{"formula": "diamond cubic Si", "sg": "Fd-3m", "case": "Au on Si's site next to In on Si's site, charge +1, spin 1/2, about Cs symmetry, nucleus: Si with 3 Si at 2.33 to 2.37 Å and 1 Au at 2.43 Å, 4.15 Å from the atom with the most spin, mean of 2 alike", "xc": "HSE06 hybrid DFT", "net spin within the atom's Voronoi cell [electrons]": 0.074, "local s-channel spin population (PAW-sphere projection) [electrons]": 0.002, "atomic p spin population ρp (PAW sphere) [electrons]": 0.025, "d contribution to the site's PAW-sphere spin magnetisation [electrons]": 0.003}
{"formula": "cubic GaP", "case": "complex formed by an O-on-P substitution and a Mg-on-Ga substitution, charge -1, spin 1/2, about Cs symmetry, nucleus: P with 4 Ga at 2.35 to 2.36 Å, 5.95 Å from the atom with the most spin, mean of 2 alike", "xc": "DD-PBE0 on HSE06 geometries", "net spin within the atom's Voronoi cell [electrons]": 0.020}
{"formula": "monoclinic HfO2", "sg": "P21/c", "case": "S on O's site next to Ta on Hf's site, charge -1, spin 1, on the O site with 3 Hf at a mean 2.08 Å, about C1 symmetry, nucleus: Hf with 6 O at 2.03 to 2.26 Å and 1 S at 2.53 Å, 3.49 Å from the atom with the most spin", "xc": "PBEsol on HSE06 geometries", "net spin within the atom's Voronoi cell [electrons]": 0.020}
{"formula": "alpha-quartz SiO2", "sg": "P3221, No. 154", "case": "complex formed by a Sn-on-Si substitution and an As-on-Si substitution, charge 0, spin 1/2, about C1 symmetry, nucleus: Sn with 4 O at 1.90 to 1.93 Å, part of the defect, 3.25 Å from the atom with the most spin", "xc": "DD-PBE0 on HSE06 geometries", "remark": "this charge is never the stable one", "net spin within the atom's Voronoi cell [electrons]": 0.000}
{"formula": "zincblende Si0.5Ge0.5", "sg": "F-43m, No. 216", "case": "interstitial Mn atom, an ordered alloy, charge 0, spin 3/2, about C3v symmetry, nucleus: Ge with 4 Si at 2.38 to 2.40 Å, 4.9 Å from the atom with the most spin", "xc": "PBEsol on HSE06 geometries", "remark": "the ground state is unsure", "net spin within the atom's Voronoi cell [electrons]": 0.024}
{"formula": "cubic GaAs", "case": "complex formed by an O-on-As substitution and a Ga antisite on the As site, charge 0, spin 1/2, about C1 symmetry, nucleus: Ga with 1 Ga at 2.37 Å and 3 As at 2.46 to 2.48 Å, 2.37 Å from the atom with the most spin", "xc": "PBEsol on HSE06 geometries", "net spin within the atom's Voronoi cell [electrons]": 0.005}
{"formula": "4H-SiC", "sg": "P63mc, No. 186", "case": "complex formed by a Ti-on-Si substitution and an O-on-C substitution, 4H polytype, charge -1, spin 1/2, on the hexagonal site of C and the quasi-cubic site of Si, about Cs symmetry, nucleus: O with 2 Si at 1.68 Å and 1 Ti at 2.04 Å, part of the defect, 2.04 Å from the atom with the most spin", "xc": "r2SCAN on HSE06 geometries", "net spin within the atom's Voronoi cell [electrons]": 0.001}
{"formula": "ZB InP", "case": "Ga-on-P substitution, charge 0, spin 1, about C3v symmetry, nucleus: Ga with 4 In at 2.54 to 2.69 Å, part of the defect and with the most spin", "xc": "PBEsol on HSE06 geometries", "remark": "the ground state is unsure", "net spin within the atom's Voronoi cell [electrons]": 0.524}
{"formula": "cubic Y2O3", "case": "complex formed by a Zr-on-Y substitution and a Hf-on-Y substitution, charge +1, spin 1/2, on the Y site with 6 O at a mean 2.28 Å and the Y site with 6 O at a mean 2.28 Å, about C1 symmetry, nucleus: Zr with 6 O at 2.11 to 2.26 Å, part of the defect and with the most spin", "xc": "r2SCAN on HSE06 geometries", "net spin within the atom's Voronoi cell [electrons]": 0.295}
{"formula": "diamond-cubic Ge", "sg": "Fd-3m, No. 227", "case": "interstitial H atom, at the measured lattice, charge 0, spin 1/2, about D3d symmetry, nucleus: Ge with 4 Ge at 2.43 to 2.45 Å, 3.71 Å from the atom with the most spin, mean of 6 alike", "xc": "r2SCAN on HSE06 geometries", "remark": "this charge is never the stable one; probably depends on the cell's size", "net spin within the atom's Voronoi cell [electrons]": 0.011}
{"formula": "A-type La2O3", "case": "complex formed by an interstitial H atom and a Ge-on-La substitution, charge +1, spin 1/2, about Cs symmetry, nucleus: La with 7 O at 2.33 to 2.75 Å and 1 H at 2.88 Å, 4.03 Å from the atom with the most spin, mean of 2 alike", "xc": "PBEsol on HSE06 geometries", "remark": "this charge is never the stable one", "net spin within the atom's Voronoi cell [electrons]": 0.008}
{"formula": "beta-Si3N4", "sg": "P63/m, No. 176", "case": "complex formed by a Ge-on-Si substitution and a B-on-Si substitution, charge 0, spin 1/2, about Cs symmetry, nucleus: Si with 4 N at 1.72 to 1.74 Å, 3.5 Å from the atom with the most spin, mean of 2 alike", "xc": "HSE06 hybrid DFT", "net spin within the atom's Voronoi cell [electrons]": 0.000, "atomic p spin population ρp (PAW sphere) [electrons]": -0.001, "d contribution to the site's PAW-sphere spin magnetisation [electrons]": 0.001}
{"formula": "ordered Hf0.5Zr0.5O2", "sg": "Pc, No. 7", "case": "complex formed by a Mg-on-Hf substitution and a C-on-O substitution, polar orthorhombic phase, Hf and Zr in alternate (001) planes, charge -1, spin 1/2, on the O site with 2 Hf and 1 Zr at a mean 2.11 Å, about C1 symmetry, nucleus: Hf with 6 O at 2.10 to 2.38 Å and 1 C at 2.21 Å, 2.21 Å from the atom with the most spin", "xc": "DD-PBE0 on HSE06 geometries", "net spin within the atom's Voronoi cell [electrons]": 0.051}
{"formula": "rutile SnO2", "case": "complex formed by an interstitial H atom and a Ga-on-Sn substitution, charge +1, spin 1/2, about C1 symmetry, nucleus: Sn with 6 O at 2.02 to 2.18 Å, 2.18 Å from the atom with the most spin", "xc": "r2SCAN on HSE06 geometries", "net spin within the atom's Voronoi cell [electrons]": -0.007}
{"formula": "theta-Al2O3", "sg": "C2/m, No. 12", "case": "complex formed by a N-on-O substitution and a F-on-O substitution, charge +1, spin 1/2, on the O site with 3 Al at a mean 1.83 Å and the O site with 3 Al at a mean 1.79 Å, about C1 symmetry, nucleus: F with 2 Al at 1.80 to 2.09 Å, part of the defect, 2.79 Å from the atom with the most spin", "xc": "PBEsol on HSE06 geometries", "net spin within the atom's Voronoi cell [electrons]": 0.004}
{"formula": "Si2N2O", "sg": "Cmc21", "case": "Ni on Si's site, charge -1, spin 3/2, about C1 symmetry, nucleus: Ni with 1 O at 1.78 Å and 3 N at 1.87 to 1.88 Å, part of the defect and with the most spin", "xc": "HSE06 hybrid DFT", "net spin within the atom's Voronoi cell [electrons]": 2.069, "local s-channel spin population (PAW-sphere projection) [electrons]": 0.001, "atomic p spin population ρp (PAW sphere) [electrons]": 0.049, "d contribution to the site's PAW-sphere spin magnetisation [electrons]": 1.950}